[PBEsol ΔSCF on r2SCAN+rVV10 geometries] OH-terminated m-ZrO2(-111) (4.5 bridging OH nm⁻²), surface Zr atom (bonded to 6 O, and to C of the adsorbate; 1.6 Å below the adsorbate-free surface's top heavy atom) beside intact adsorbed pyrrole, areal coverage of 0.75 per square nanometer (remark: its lab check passed, but had no case like this; less sure for a transition metal in a compound): Zr 3d5/2 chemical shift referenced to the substrate's own Zr 3d5/2 line = -0.21 eV